Formula & Space group & Case & Method & Remark & CBM depth below vacuum [eV] \\
\hline
tetragonal Pb₂FeTaO₆ & I4/m, No. 87 & (100) surface, 5.6 Å thick film & r²SCAN & not the ground state & 2.82 \\
GaSe & - & tellurium substitutional on selenium (site 1 of 3) in a sheet, substitution level 1/18 & r²SCAN & - & 3.47 \\
orthorhombic K₂LiGaAs₂ & Cmce, No. 64 & (110) surface, 4.8 Å thick film & GGA-PBEsol & - & 2.14 \\
Ge2SeTe & R3m & (11-20) surface, 8.2 Å film & vdW-DF3-opt2 & - & 4.31 \\